Calculated properties

LAK predicts that La4Rh3 (I-43d) (r2SCAN structure) has a product ρλ of resistivity and mean free path (constant mean free path) of 26.5 ×10⁻¹⁶ Ω m².

r2SCAN meta-GGA predicts that LiPtGa2 (Fm-3m) (r2SCAN structure) has a product ρλ of resistivity and mean free path (constant mean free path) of 11.0 ×10⁻¹⁶ Ω m².

LAK gives Mg3Ni2Ga (Fd-3m, cubic) (structure optimized with r2SCAN) a product ρλ of resistivity and mean free path (constant mean free path) of 14.8 ×10⁻¹⁶ Ω m².

TASK gives aluminum diboride (P6/mmm, hexagonal) (remark: not checked against measurements) a product ρλ of resistivity and mean free path (constant mean free path, along a) of 12.1 ×10⁻¹⁶ Ω m², a product ρλ of resistivity and mean free path (constant mean free path, along c) of 7.06 ×10⁻¹⁶ Ω m² and a product ρλ of resistivity and mean free path (constant mean free path, averaged over directions) of 9.78 ×10⁻¹⁶ Ω m².